According to r2SCAN, Ag impurity at the hcp Ru (20-21)[1-210] symmetric tilt GB (solute in place of Ru, solute density per area 4.18 nm⁻²) has a minimum Ag-Ag distance of 2.70 angstrom, a d_min(Ag-Ru) of 2.72 angstrom, an Ag solute Bader net charge of -0.06 e and an expansion normal to the boundary relative to the clean boundary of 0.10 angstrom.